Computed values

Task: estimate the r2SCAN ΔSCF on r2SCAN+rVV10 geometries result for a surface Ti atom (bonded to 2 H and 8 Si, and to B of the adsorbate; level with the adsorbate-free surface's top heavy atom) beside intact adsorbed B2H6 on clean C54 TiSi₂(001) surface (coverage 0.64 per nm²) (remark: its lab check passed, but had no case like this; the thin slab distorts; the surface is metastable, as it has a lower form; its calibration, in a metal, may not carry over; at best metastable, as a reacted form is lower).
Answer: Ti 2p3/2 binding energy (referenced to the Fermi level, calibrated to one measured line) 453.80 eV

Task: estimate the r2SCAN ΔSCF on r2SCAN+rVV10 geometries result for a surface Ti atom (bonded to 5 N, and to O of the adsorbate; 0.3 Å above the adsorbate-free surface's top heavy atom; one of 4 alike) beside intact adsorbed RuO4 on TiN(100) (clean surface) (coverage 0.86 per nm²) (remark: its lab check passed, but had no case like this; partly dissociated, with a bond stretched by over 18%; its calibration, in a metal, may not carry over).
Answer: Ti 2p3/2 binding energy (referenced to the Fermi level, calibrated to one measured line) 455.26 eV